Computed values

| Crystal | Symmetry | experimental value | Theory | Remark | Computed band gap [eV] |
|---|---|---|---|---|---|
| AgAlTe<sub>2</sub> | I-42d, tetragonal | band gap 2.2 eV (chalcopyrite) | r2SCAN+rVV10 | - | 1.71 |
| Na<sub>4</sub>V<sub>2</sub>O<sub>7</sub> | C2/c, monoclinic | - | HSE06 | - | 5.23 |
| LaNi<sub>4</sub>Cd | Cmmm, orthorhombic | - | r2SCAN | - | 0.00 |
| ZnGeWO<sub>6</sub> | P312, trigonal | - | HSE06 | - | 3.66 |
| Li<sub>3</sub>AuRe<sub>4</sub>O<sub>8</sub>F<sub>16</sub> | Pmm2, orthorhombic | - | r2SCAN+rVV10 | - | 0.83 |
| Li2PbMoO6 | R3 | - | HSE06 | - | 2.58 |
| ordered LiGa<sub>0.9375</sub>Al<sub>0.0625</sub>O<sub>2</sub> | R-3m, rhombohedral | - | HSE06 | - | 5.89 |
| NaGaSiTe<sub>4</sub> | I-4, tetragonal | - | HSE06 | - | 0.94 |
| PrNiH2 | Cmcm | - | r2SCAN | 4f levels left out | 0.00 |
| KScCl<sub>2</sub>F<sub>2</sub> | P4/mmm, tetragonal | - | HSE06 | - | 6.10 |
| Ca<sub>2</sub>GaPaO<sub>6</sub> | P2<sub>1</sub>/c, monoclinic | - | r2SCAN | - | 3.51 |
| Cs<sub>3</sub>AlTe<sub>3</sub> | P2<sub>1</sub>/c, monoclinic | - | r2SCAN+rVV10 | - | 2.63 |
| pyrochlore Lu2Ge2O7 | Fd-3m | - | LDA | - | 3.61 |
| chalcopyrite CuBSe<sub>2</sub> | - | - | an optimally tuned hybrid with spin-orbit coupling | - | 2.48 |
| CsAlF<sub>4</sub> | P-62m, hexagonal | - | HSE06 | - | 9.33 |
| NiNb<sub>2</sub>Se<sub>6</sub> | P-3m1, trigonal | - | HSE06 | - | 0.00 |
| CaBe<sub>2</sub>As<sub>2</sub> | P-3m1, trigonal | - | HSE06 | - | 1.25 |
| RbCu<sub>2</sub>Si | P6<sub>3</sub>/mmc, hexagonal | - | r2SCAN+rVV10 | - | 0.00 |
| TlAlF<sub>6</sub> | R-3, rhombohedral | - | HSE06 | - | 5.38 |
| CdI2-type MgI<sub>2</sub> | P-3m1, trigonal | - | HSE06+D3 | - | 4.41 |
| Y<sub>6</sub>Th<sub>2</sub>N<sub>7</sub> | Fm-3m, cubic | - | r2SCAN+rVV10 | - | 0.00 |
| zincite (ZnO) | - | band gap 3.2 eV (300 K) | PBE0 | - | 3.19 |
| InAlS<sub>3</sub> | P6<sub>1</sub>, hexagonal | - | HSE06 | - | 3.46 |
| Sr<sub>2</sub>CuO<sub>2</sub>I | Pmmn, orthorhombic | - | r2SCAN+rVV10 | - | 2.31 |